| formula | symmetry | method | spin polarisation of the current, negative for the minority spin [%] | lowest plasma frequency of any direction [eV] | highest plasma frequency of any direction [eV] | resistivity times mean free path [10⁻¹⁶ Ω m²] | resistivity times mean free path, along the best axis [10⁻¹⁶ Ω m²] | resistivity times mean free path, along the worst axis [10⁻¹⁶ Ω m²] |
|---|---|---|---|---|---|---|---|---|
| W2OsRh3 | Pmn21 | DFT-r2SCAN | 0.00 | 3.86 | 4.87 | 11.0 | 9.8 | 14.2 |
| hexagonal CeNi₅ | No. 191 | DFT-r2SCAN | 17 | 3.10 | 3.99 | 12.9 | 9.4 | 15.8 |
| orthorhombic VRu₂Ir | No. 63 | DFT-r2SCAN | 10 | 3.99 | 5.71 | 9.3 | 6.2 | 12.8 |
| cubic Laves phase YAl₂ | - | DFT-r2SCAN | 0.00 | 3.70 | 3.70 | 17.5 | 17.5 | 17.5 |
| rhombohedral HfNi₃Cu₂ | No. 160 | DFT-r2SCAN | 0.00 | 3.08 | 3.81 | 16.2 | 12.7 | 18.7 |
| cubic Ta₃Co₂Si | No. 227 | DFT-r2SCAN | -13 | 1.77 | 1.77 | 26.7 | 26.7 | 26.7 |
| cubic CoIrAl₂ | No. 225 | DFT-r2SCAN | 0.00 | 4.42 | 4.42 | 17.2 | 17.2 | 17.2 |
| hexagonal HfNi₃ | No. 194 | DFT-r2SCAN | 0.00 | 2.17 | 2.95 | 33.8 | 19.7 | 52.8 |
| Co3Al2Si | P-3m1 | DFT-r2SCAN | 46 | 5.36 | 5.48 | 10.8 | 10.6 | 11.3 |
| tetragonal TiVAl₂ | No. 139 | DFT-r2SCAN | 6 | 3.71 | 3.84 | 16.0 | 15.5 | 16.3 |
| Ta3WCo8BeGa3 | Pm-3m | DFT-r2SCAN | 100 | 3.03 | 3.03 | 26.5 | 26.5 | 26.5 |
| WIr2 | Cmcm | DFT-r2SCAN | 0.00 | 2.69 | 6.09 | 12.8 | 7.2 | 30.9 |
| Hf3W2NiCu3 | I4mm | DFT-r2SCAN | 0.00 | 1.85 | 4.57 | 15.8 | 11.5 | 65.7 |
| orthorhombic ordered Hf₀.₅Zr₀.₅Ni | No. 51 | DFT-r2SCAN | 0.00 | 3.29 | 4.17 | 16.0 | 12.2 | 19.9 |
| CsCl-type NiBe | - | DFT-r2SCAN | 0.00 | 6.59 | 6.59 | 7.5 | 7.5 | 7.5 |
| CsCl-type MnNi | - | DFT-r2SCAN | 80 | 6.34 | 6.34 | 10.0 | 10.0 | 10.0 |